Calculated properties

Formula  Symmetry  System  Method  Remark  Result
InGeSb  R-3m, rhombohedral  -  DFT-r2SCAN  metallic, and in good metals electrons carry most of the heat; the lattice part leaves out scattering by electrons, so may be too high  lowest optical phonon at the zone centre (negative if imaginary) 32.60 cm⁻¹; lattice thermal conductivity across the c axis at 300 K 8.622 W/(m K); mean lattice thermal conductivity at 300 K with a single isotope of each element 8.502 W/(m K)
Ba2Cu2HfS5  C2/m, monoclinic  -  DFT (LDA)  doubtful: it includes the strain energy of another functional's geometry  formation energy -1.58 eV per atom
Li2MnSnSe4  I-4, tetragonal  under biaxial strain of +1.5% in the (001) plane  TASK  -  net magnetic moment 0.00 μB per atom
RhCu7  Fm-3m, cubic  -  DFT-r2SCAN  -  lattice constant a 7.232 Å; density 9.617 g/cm³; mean distance to the nearest neighbour 2.557 Å
Sr4Au4In3Ag  P1, triclinic  -  DFT-PBEsol  -  volume 25.5 Å³ per atom
RaNaSF  P4/nmm, tetragonal  -  PBEsol+SOC  -  calculated band gap 2.69 eV
Ca2Ge3  C2/m, monoclinic  -  PET-OMat-S (machine-learned potential)  -  volume 24.8 Å³ per atom
SrAgIn2Sn  I4mm, tetragonal  -  OFR2  -  density of states within about 0.2 eV of the Fermi level 0.225 states/eV per atom
Be2Sn2P3As  C2, monoclinic  under biaxial strain of -1.2% in the (001) plane  DFT-r2SCAN  -  lattice constant a 12.09 Å; lattice constant b 5.393 Å; lattice constant c 5.491 Å; density 4.371 g/cm³; mean distance to the nearest neighbour 2.271 Å; shortest distance from As to its first shell of neighbours 2.270 Å
ordered Zr0.5Ti0.5Zn2  F-43m, cubic  +2.25% biaxial (001) strain at constant perpendicular cell length  DFT-r2SCAN  -  density of states within about 0.2 eV of the Fermi level 0.389 states/eV per atom; spin polarisation near the Fermi level 10.41 %; largest spin moment on one atom 1.543 μB; energy relative to the unstrained cell 12.85 meV/atom; mean in-plane stress, positive in tension 5.519 GPa
AgSeO3  P2_1/m, monoclinic  -  mBJ  -  calculated smallest direct gap 1.637 eV
AlPO4 (aluminium phosphate)  P2_1, monoclinic  -  DFT-PBEsol  without LO-TO splitting  highest zone-center phonon frequency 1242 cm⁻¹
ordered MgS0.2Se0.8  Immm, orthorhombic  -  DFT-PBEsol  -  bulk modulus 67 GPa
In3SbTe2  Immm  -  PET-OMat-S (machine-learned potential)  without LO-TO splitting  highest zone-center phonon frequency 109 cm⁻¹
ScZrSnN  P-3m1, trigonal  -  PET-OMAD-S (machine-learned potential)  -  elastic constant C44 72.44 GPa; Poisson's ratio (Hill average) 0.269; longitudinal speed of sound in a polycrystal 5.598 km/s; transverse speed of sound in a polycrystal 3.149 km/s; elastic Debye temperature 408.6 K
Ga2Te5  I4/m  -2.4% uniaxial strain along [001]  AM05  -  volume 30.9 Å³ per atom
Sc4NiPt3Sb4  P-43m, cubic  -  DFT-r2SCAN  -  bulk modulus 120 GPa
FePdNi4  F-43m  -  mBEEF  -  density of states within about 0.2 eV of the Fermi level 0.741 states/eV per atom; spin polarisation near the Fermi level -60.62 %; largest spin moment on one atom 3.373 μB
BaCuAlSi2  I-4m2, tetragonal  -  DFT (LDA)  -  lowest optical phonon at the zone centre (negative if imaginary) 37.69 cm⁻¹
RbAgCl2  P4/nmm  -  DFT-r2SCAN  -  mean electron effective mass 0.38 electron masses
LuAlBr4Cl2  C2, monoclinic  -  rVV10  -  volume 28.6 Å³ per atom
RbK2LaBr6  R3  -  MACE-MPA-0+D3(BJ) (machine-learned potential)  -  bulk modulus 12 GPa
Li2PtO3 (lithium platinate)  C2/m, monoclinic  ε_[100] = +0.75%, uniaxial  DFT-r2SCAN  -  longest distance from Pt to its first shell of neighbours 2.035 Å; mean transverse strain -0.222 %
kesterite Ag2ZnSnTe4  -  -  DFT (LDA)  -  lowest optical phonon at the zone centre (negative if imaginary) 32.08 cm⁻¹